First-principles data

According to PET-OMat-S (machine-learned potential), Hf3As2S3 (10-10) (space group P-62m) (film thickness 18.6 Å) has a surface energy of 1.26 J/m^2.
According to PBEsol, a neutral Sb vacancy (next to 1 Al and 3 In) in InGaAlSb3 (space group P3m1) (24 atoms/cell) has an average outward movement of the atoms coordinating the defect site of -0.340 angstrom and a displacement d_max of the most displaced host atom of 0.533 angstrom.